Computed values

* low-cristobalite SiO2 (101) facet terminated by single silanols at 4.9/nm², C atom (in C9H17N2O3Zr; bonded to 2 H, N and O) of the adsorbed product of the step O-Zr(C5H5)(NMe2)2* + O3 → O-Zr(C5H5)(NMe2)(NMeCH2-OOOH)* (earlier: ZrCp(NMe2)3 binds at O-H and loses NMe2 as HNMe2), coverage 0.61 per nm²: r2SCAN ΔSCF on r2SCAN+rVV10 geometries (remark: its lab check passed, but had no case like this; the product may have lower forms) core-level C 1s binding energy (from the vacuum level of the adsorbate-free surface, calibrated to one measured line) 292.65 eV